Computed values

Compound	System	Theory	Remark	Result
a free-standing (001) film of 10 cation layers cut from rutile (P42/mnm) TiO2	in-plane lattice relaxed, with areas as cut, bare	r2SCAN on r2SCAN+rVV10 geometries	not checked against measurements	surface energy (mean of both faces) 1.44 J/m²; size of the vacuum-level shift from one face to the other 0.00 eV
a free-standing (110) film of 6 cation layers cut from tetragonal (P42/nmc) HfO2	indexed on a 3.6 × 3.6 × 5.2 Å cell, with 2 × (O replaced by 2 F) on each face per 26 Å² cell	LDA on r2SCAN+rVV10 geometries	not checked against measurements; it may have no barrier to the lower form; only metastable	surface energy (mean of both faces, relative to the crystal and free HF and H2O at 0 K) -1.46 J/m²; E_form referenced to monoclinic P21/c bulk and free molecular HF and H2O at 0 K -279.8 meV per cation; size of the vacuum-level shift from one face to the other 0.00 eV
free-standing (110) slab of monoclinic (P21/c) Hf0.5Zr0.5O2 with 5 cation layers	Hf and Zr in alternate planes, bare	one-shot HSE06 on r2SCAN+rVV10 orbitals and geometries	not checked against measurements	surface energy (mean of both faces) 1.65 J/m²; total energy relative to the bulk m-phase (P21/c) 786.5 meV per cation; parent-crystal ΔE vs. bulk monoclinic (P21/c) 0.1 meV per cation
free-standing (111) slab of monoclinic (P21/c) ZrO2 with 5 cation layers	with 1 × (O added as a peroxide) on each face per 49 Å² cell	one-shot HSE06 on r2SCAN+rVV10 orbitals and geometries	not checked against measurements	surface energy (mean of both faces, relative to the crystal and free O2 at 0 K) 1.39 J/m²; energy measured from the monoclinic (P21/c) bulk and a reservoir of free O2 at 0 K 427.6 meV per cation; ΔE_rxn for bare film + O2 → surface peroxide, per O added (negative if exothermic) 0.445 eV; shift in bulk-based ionization potential from the bare-slab value (averaged over both surfaces) 0.25 eV